Computed values

formula & system & functional & remark & result \\
\hline
gaseous BH2 & name: boron dihydride & r²SCAN-D4//ωB97X-D3(BJ) & not checked against measurements; a ground state's spin is unsure & adiabatic electron affinity 0.49 eV; anion vertical detachment energy 0.47 eV \\
gaseous Al(O2CH) & name: (formato)aluminium & PBE0-D3(BJ)//ωB97X-D3(BJ) & not checked against measurements; the ion is at best metastable & adiabatic electron affinity (the anion is rearranged) 0.25 eV; anion vertical detachment energy (the anion is rearranged) 0.67 eV \\